Computed values

When Sn substituting for Zr in YZr2N3 in P-3m1 (1 in 8) is calculated with DFT (PBEsol), the density of states within about 0.4 eV of the Fermi level is 0.310 states/eV per atom.

We ran DFT (PBEsol) on Hf₂Pd₂Au in Cmcm and found that its formation energy is -0.72 eV per atom.

When the (010) surface of LaCoC in P21/c (12.5 Å film) is calculated with PET-OMat-S (machine-learned potential), the surface energy is 1.13 J/m².

When Bi2OSF2 in Pmc21 is calculated with hybrid DFT (HSE06) (remark: doubtful), the electron effective mass is 0.62 electron masses.

When a two-dimensional (2D) nanosheet of SrH₂S₂ in P3̄m1 (2 layers) is calculated with BEEF-vdW, the calculated smallest direct gap is 3.717 eV.

We ran r2SCAN+D3(BJ)-ATM on C54 titanium disilicide in Fddd and found that its density of states within about 0.4 eV of the Fermi level is 0.341 states/eV per atom.

When AgC4N3 in Ima2 is calculated with SevenNet-0+D3(BJ) (machine-learned potential) (remark: doubtful: it relaxed to a cell whose proportions differ from the given one's by over 8%), the volume is 15.0 Å³ per atom.

When an YGe₃(110) slab in Cmcm (3.9 Å film) is calculated with DFT (r2SCAN), the work function is 3.31 eV.

When MgLaPt₄Al₂ in R3̄m is calculated with DFT (PBEsol), the density of states within about 0.4 eV of the Fermi level is 0.372 states/eV per atom.

We ran hybrid DFT (HSE06) on a neutral Mo vacancy (next to 2 Al, 4 Mo and 2 Ti) in TiMo₆Al in C2/m (24-atom cell) and found that its density of states within about 0.4 eV of the Fermi level is 0.595 states/eV per atom.

We ran DFT (LDA) on Pb₆TeSe₃Br₄ in P1 and found that its electron effective mass is 0.26 electron masses.

When Al incorporated on the Co sublattice in CoGaGe in Pnma (1 in 8) is calculated with DFT (r2SCAN), the density of states within about 0.4 eV of the Fermi level is 0.488 states/eV per atom.

We ran DFT (PBEsol) on K₂NaGaH₆ in Fm3̄m and found that its bulk modulus is 29 GPa.

When Cu₁₁Al in P6̄2m is calculated with OFR2 (remark: doubtful), the density of states within about 0.4 eV of the Fermi level is 0.283 states/eV per atom.

We ran AM05 on a neutral Ni vacancy in NiAgAl3 in R3m (35-atom cell, from the pure elements) (remark: doubtful: it includes the strain energy of another functional's geometry) and found that its formation energy is 1.00 eV.

When Y6ZnGeN8 in P-42m is calculated with DFT (r2SCAN), the lattice constant a is 5.106 Å and the lattice constant c is 10.10 Å.

When Cl incorporated on the Se sublattice (site 2 of 3) in monoclinic gallium(III) selenide (1 in 30) is calculated with DFT (r2SCAN) (remark: doubtful), the substitution energy is 1.08 eV.

We ran hybrid DFT (HSE06) on Se incorporated on the O sublattice (1-fold site) in orthorhombic vanadium pentoxide in Pmmn (1 in 20) (remark: doubtful: it includes the strain energy of another functional's geometry) and found that its substitution energy is 2.94 eV.

When Ge₅SSe₃Te in R3m is calculated with DFT (PBEsol) (remark: doubtful: the gap is so narrow that the bands may be inverted), the electron effective mass is 0.14 electron masses.

When a neutral Pd vacancy (site 2 of 7) in Pd₁₃In₃ in Amm2 (32-atom cell, Pd-rich) is calculated with DFT (PBEsol), the formation energy is 1.49 eV.

When a neutral Ni-on-Sc antisite in ScIrNiIn in F-43m (32-atom cell) is calculated with optB88-vdW, the density of states within about 0.4 eV of the Fermi level is 0.618 states/eV per atom.

We ran MACE-MPA-0 (machine-learned potential) on Sc5Bi3S in P63/mcm and found that its shear modulus (Hill average) is 36.66 GPa, its Young's modulus (Hill average) is 94.82 GPa, its elastic constant C11 is 136.4 GPa, its elastic constant C12 is 55.56 GPa, its elastic constant C13 is 47.59 GPa and its elastic constant C33 is 117.0 GPa.

When In substituting for Al in LuAlO3 in Imma (1 in 8) is calculated with DFT (PBEsol), the substitution energy is 5.34 eV.

We ran hybrid DFT (HSE06) on a Ca₅PdAg₄(101) slab in P4/mmm (10.6 Å film) and found that its work function is 3.16 eV.

When a Hf₅ZrRu₆(010) slab in Cmmm (20.5 Å film) is calculated with GAM, the density of states within about 0.2 eV of the Fermi level is 0.393 states/eV per atom.

When a neutral Al-on-W antisite in Al₂MnWO₈ in Cmmm (48-atom cell, from the pure elements) is calculated with DFT (PBEsol), the formation energy is 2.23 eV.

We ran HISS on an inverse Heusler Mn₂CoGa(110) slab in F4̄3m (6.0 Å film) and found that its density of states within about 0.2 eV of the Fermi level is 0.186 states/eV per atom, its spin polarisation near the Fermi level is 75.76 % and its largest spin moment on one atom is 4.167 μB.

When Pb incorporated on the In sublattice (site 1 of 4) in ordered InSe₀.₇₅S₀.₂₅ in R3m (1 in 16) is calculated with mTASK (remark: doubtful: the moment doesn't fit the electron count, so bands are partly filled on this k-mesh), the net spin moment of the cell is 0.778 μB and the largest spin moment on one atom is 0.166 μB.

We ran DFT (r2SCAN) on a Sc₅Co₄Cu(110) slab in P4/mmm (8.7 Å film) and found that its calculated band gap is 0.00 eV.

We ran hybrid DFT (HSE06) on a neutral F interstitial in Sr5Pb3F in Fmmm (36-atom cell) and found that its density of states within about 0.4 eV of the Fermi level is 0.508 states/eV per atom.

We ran DFT (r2SCAN) on Zn incorporated on the In sublattice in Sc₃InS in R3̄m (1 in 7) and found that its substitution energy is 1.15 eV.

When a BaCoNiP₂(100) slab in I4̄m2 (3.8 Å film) is calculated with hybrid DFT (HSE06), the work function is 4.43 eV.